First-principles data

* the gas-phase dissociative electron attachment e⁻ + SeCl(OSiMe3) → SeCl + OSiMe3⁻: ωB97M-V//ωB97X-D3(BJ) (remark: not checked against measurements) thermochemical threshold energy at 0 K -0.08 eV
* NbAl3 in I4/mmm, interstitial P, most stable site, P next to 5 Al and 3 Nb, host Al displaced off the lattice sites, P taken from P2 gas: r2SCAN+rVV10 on rescaled r2SCAN geometries (remark: not checked against measurements) solution energy (without zero-point energy) 3.03 eV, solution energy (with zero-point energy from r2SCAN) 3.07 eV
* a 4-layer stack of MoSi2N4 in AbBcBbA BcCaCcB CaAbAaC BcCaCcB stacking, sites lettered from the bottom, anions in capitals: LDA (remark: not checked against measurements) lattice constant (fixed at the lone layer's) 2.878 Å, electrostatic potential step (vacuum above minus below) 136.4 mV, out-of-plane 2D polarization (positive upward) 1.208 pC/m
* product-side complex of the gas-phase silylation Ta(N(CH3)2)5 + SiH2Cl2 = Ta(N(CH3)2)4(SiHCl2) + HN(CH3)2, singlet spin state: PBE0-D3(BJ)//ωB97X-D3(BJ) (remark: not checked against measurements) enthalpy at 298 K relative to the separated reactants -17.5 kJ/mol
* monoclinic HfO2, N_O–Ta_Hf pair, charge -1, spin 1/2, on the O site with 4 Hf at a mean 2.20 Å, about C1 symmetry, nucleus: Hf with 6 O at 2.05 to 2.26 Å and 1 N at 2.12 Å, 3.34 Å from the atom with the most spin: DD-PBE0 on HSE06 geometries (remark: hardly checked against measurements for such a metal; the isotropic part lacks core polarization) isotropic ¹⁷⁷Hf hyperfine coupling a 19.1 MHz, axial ¹⁷⁷Hf hyperfine coupling b (A∥ = a + 2b) -0.36 MHz
* HfZrO4 in Pc, Ga on Hf's site next to a vacancy of O, on the O site with 2 Hf + 1 Zr neighbours at a mean 2.11 Å, net spin 1 μB at charge -2 and 0 μB at charge -3: HISS + one-dimensional multiphonon theory with HSE06 coupling (remark: it has rearranged away from the named sites; such values missed their lab check badly, and real capture can be far faster) direct multiphonon capture cross-section at 300 K (electron capture at charge -2) 1.5e-19 cm²
* 1T-HfS2, point defect Ti_i: r2SCAN+rVV10 with HSE06 band edges (remark: a lower state may be missing; not converged with the cell's size; less sure for a partly filled d or f shell; a charge may not be stable; the guest may have taken a host atom's site) transition level above valence band (+4/+3) 0.67 eV, transition level below conduction band (+4/+3) 1.18 eV
* reaction MoO2(acac)2* → MoO2(CH3C(O)CC(CH3)O)(acac)* + H* on Mo(110) precovered with 4.6 H per nm², 1.75 nm² cell, acac: acetylacetonate: r2SCAN+rVV10//rev-vdW-DF2 (remark: the same calculation in rev-vdW-DF2 missed its lab check on clean surfaces' barriers; an adsorbed state may be short-lived) activation barrier from the adsorbed reactant 0.76 eV
* clean Ge(001)-2×1, band of the Ge-B stretch of BH2 bonded to two Ge (the lower in wavenumber of 2 such; one mode per cell) at the reacting site after the step BH3(g) → BH2* + H* (at the two atoms of one dimer (bare Ge and bare Ge)), 2.6 nm² cell: PBEsol (remark: other bonds also changed, which the equation doesn't show; the product may have lower forms) harmonic wavenumber 404 cm-1
* wurtzite AlN in P6_3mc, No. 186, Mg_Al–Si_Al pair, charge 0, atom: Si with 4 N at 1.73 to 1.79 Å, part of the defect: r2SCAN ΔSCF (remark: such values missed their lab check; the frozen core may make Si's shifts 10 to 20% too large) core-level Si 2p binding-energy shift (relative to Si on Al's site at charge +1) -0.64 eV, initial-state part of the Si 2p shift (relative to Si on Al's site at charge +1) -0.65 eV, final-state (screening) part of the Si 2p shift (relative to Si on Al's site at charge +1) 0.01 eV
* single interstitial Ti atom in a-Mo2C, initially placed in the largest voids and relaxed, averaged over sites: PBEsol on r2SCAN geometries (remark: not checked against measurements; a learned potential made the glass) solution energy (against bulk Ti) -0.17 eV
* MgO in Fm-3m, S on O's site, charge +1, spin 1/2, about D2h symmetry, nucleus: Mg with 6 O at 2.10 to 2.11 Å, 3.63 Å from the atom with the most spin, mean of 4 alike: r2SCAN on HSE06 geometries (remark: the isotropic part lacks core polarization) isotropic ²⁵Mg hyperfine coupling a 0.58 MHz, axial ²⁵Mg hyperfine coupling b (A∥ = a + 2b) -0.06 MHz
* gaseous Hf(NMe2)3(SMe), name: tris(dimethylamido)(methanethiolato)hafnium: ωB97M-V//ωB97X-D3(BJ) N 2p share of the orbital emptied by vertical ionization 56 %, S 3p share of the orbital emptied by vertical ionization 19 %, H 1s share of the orbital emptied by vertical ionization 15 %, Hf 5d share of the orbital emptied by vertical ionization 5 %, root-mean-square radius of the orbital emptied by vertical ionization 2.2 Å
* Au in Fm-3m, No. 225, interstitial Cl at the 1/2⟨110⟩ 60° dislocation, b = 1/2⟨110⟩, line direction ⟨110⟩, slip plane (111), defect spacing of 8.7 Å along the line: r2SCAN on PBEsol geometries (remark: this method missed its lab check in other metals) binding energy to the dislocation (positive if they attract) 2.28 eV
* elementary step H2* + Cl* → HCl* + H* on Ni2Al3(10-11) with Al termination: rev-vdW-DF2 H-H distance in the transition state (breaking bond) 1.30 Å, H-Cl distance in the transition state (forming bond) 1.41 Å, magnitude of the transition state's imaginary frequency (rigid slab) 59 cm-1, net Bader charge on the adsorbate in the transition state -0.81 e, zero-point correction to the forward barrier 0.03 eV
* gaseous WO2Cl, name: chlorodioxotungsten: G0W0@ωB97X-D3(BJ)//ωB97X-D3(BJ) (remark: not checked against measurements) binding energy of occupied level 1 (counted from the highest, with levels of like energy grouped) 10.0 eV, binding energy of occupied level 2 (counted from the highest, with levels of like energy grouped) 11.9 eV, binding energy of occupied level 3 (counted from the highest, with levels of like energy grouped) 12.6 eV, binding energy of occupied level 4 (counted from the highest, with levels of like energy grouped) 12.6 eV, binding energy of occupied level 5 (counted from the highest, with levels of like energy grouped) 12.8 eV, binding energy of occupied level 6 (counted from the highest, with levels of like energy grouped) 12.9 eV